Simulation summary

Calculations on CeNiHg (P-62m) with r²SCAN yield a heat of formation of -0.33 eV atom⁻¹. With PET-OMat-S (machine-learned potential), we obtain for NiPt<sub>4</sub> (I4/mmm) a heat of formation of -0.05 eV atom⁻¹. Calculations on GeNbZn<sub>2</sub> (P4/mmm) with GGA-PBEsol yield a heat of formation of -0.14 eV atom⁻¹. Calculations on Cd<sub>3</sub>MgSe<sub>2</sub>Te<sub>2</sub> (Cmmm) with MACE-MPA-0 (machine-learned potential) yield a heat of formation of -0.51 eV atom⁻¹. With WC, we obtain for Al<sub>2</sub>In<sub>3</sub>P<sub>3</sub>Sb<sub>2</sub> (Imm2) (remark: doubtful: it includes the strain energy of another functional's geometry) a heat of formation of -0.20 eV atom⁻¹. Calculations on NpCuSbO (P4/nmm) with r²SCAN (remark: doubtful: it includes the strain energy of another functional's geometry) yield a heat of formation of -1.62 eV atom⁻¹. With WC, we obtain for Ni3Co4Ga (P4/mmm) (remark: doubtful: it includes the strain energy of another functional's geometry) a heat of formation of -0.06 eV atom⁻¹. With rev-vdW-DF2, we obtain for Ga3B4N4P3 (R3m) a heat of formation of -0.23 eV atom⁻¹. Calculations on Ge<sub>3</sub>Mo<sub>2</sub> (C2/m) with PET-OMat-S (machine-learned potential) yield a heat of formation of 0.05 eV atom⁻¹. With r²SCAN+SOC, we obtain for In<sub>2</sub>Lu (P6/mmm) a heat of formation of -0.43 eV atom⁻¹. Calculations on La8Sc2Sb2SeS3 (C2/m) with r²SCAN yield a heat of formation of -1.30 eV atom⁻¹. Calculations on HfSe<sub>2</sub>SnTe<sub>2</sub> (C2/m) with r²SCAN+rVV10 (remark: doubtful: it includes the strain energy of another functional's geometry) yield a heat of formation of -0.73 eV atom⁻¹. With PET-OMat-S (machine-learned potential), we obtain for Al<sub>5</sub>Co<sub>2</sub>Ni<sub>2</sub>Rh (Amm2) a heat of formation of -0.70 eV atom⁻¹. With MACE-MPA-0 (machine-learned potential), we obtain for BiCuSbSn (Pm) a heat of formation of 0.13 eV atom⁻¹. With optB88-vdW, we obtain for Se<sub>2</sub>Te<sub>2</sub>TiZr (P3m1) (remark: doubtful: it includes the strain energy of another functional's geometry) a heat of formation of -1.10 eV atom⁻¹. Calculations on BaK<sub>2</sub>O<sub>4</sub>Pt (I-4m2) with BEEF-vdW yield a heat of formation of -1.51 eV atom⁻¹. Calculations on N<sub>2</sub>TeZr<sub>2</sub> (P6<sub>3</sub>/mmc) with SCAN+rVV10 (remark: doubtful: it includes the strain energy of another functional's geometry) yield a heat of formation of -1.71 eV atom⁻¹. Calculations on Co<sub>2</sub>WY<sub>2</sub> (Immm) with BEEF-vdW yield a heat of formation of -0.07 eV atom⁻¹. Calculations on Li<sub>2</sub>O<sub>6</sub>SSi (R3) with HSE yield a heat of formation of -1.87 eV atom⁻¹. Calculations on HfMoSi<sub>4</sub>Ti<sub>4</sub> (P4/m) with MACE-MPA-0 (machine-learned potential) yield a heat of formation of -0.74 eV atom⁻¹. Calculations on NiSi<sub>2</sub> (Fm-3m) with DFT-LDA yield a heat of formation of -0.45 eV atom⁻¹. In experiments on it, the formation enthalpy is -87.7 kJ/mol. With HSE, we obtain for Ag<sub>2</sub>BiIn<sub>5</sub>Ni<sub>2</sub> (P3m1) a heat of formation of -0.03 eV atom⁻¹. With r²SCAN, we obtain for Ba2GeO4 (Ama2) a heat of formation of -2.69 eV atom⁻¹. With N12, we obtain for BeIn<sub>5</sub>O<sub>8</sub> (F-43m) a heat of formation of -1.49 eV atom⁻¹. With r²SCAN, we obtain for Os2B3 (P63/mmc) a heat of formation of -0.27 eV atom⁻¹. Calculations on NiSSi (Pca2<sub>1</sub>) with r²SCAN yield a heat of formation of -0.47 eV atom⁻¹. Calculations on GaNiSe<sub>2</sub> (Amm2) with GGA-PBEsol yield a heat of formation of -0.36 eV atom⁻¹. With DFT-LDA, we obtain for wurtzite SZn (P6<sub>3</sub>mc) a heat of formation of -0.97 eV atom⁻¹. When SZn (phase not stated) is measured, the formation enthalpy is -206 kJ/mol, or -1.07 eV/atom (298 K). Calculations on SSnTaTe<sub>3</sub> (P3m1) with r²SCAN+D3(BJ) yield a heat of formation of -0.34 eV atom⁻¹. With r²SCAN, we obtain for NSiTi<sub>2</sub> (R-3m) a heat of formation of -1.20 eV atom⁻¹. With GGA-PBEsol, we obtain for ordered CdS<sub>0.75</sub>Se<sub>0.25</sub> (Pmn2<sub>1</sub>) a heat of formation of -0.60 eV atom⁻¹. Calculations on FeCuGa2 (P4/mmm) with GGA-PBEsol yield a heat of formation of -0.09 eV atom⁻¹.